r2SCAN with spin–orbit coupling gives n-type carriers in B2 iron monosilicide (remark: The undoped crystal's own electrons and holes change the coefficient by 10 μV/K or more up to 10²¹ per cm³ at 300 K, up to 10²¹ at 600 K and up to 10²¹ at 900 K, and the second set's often at heavier doping and lower temperature too. Those values, of which some even have their sign reversed, hang on the overlap, and on giving electrons and holes the same relaxation time) a maximum power factor divided by relaxation time at 300 K of 3.3 ×10¹⁰ W/(m K² s) and a maximum power factor divided by relaxation time at 600 K of 0.61 ×10¹⁰ W/(m K² s).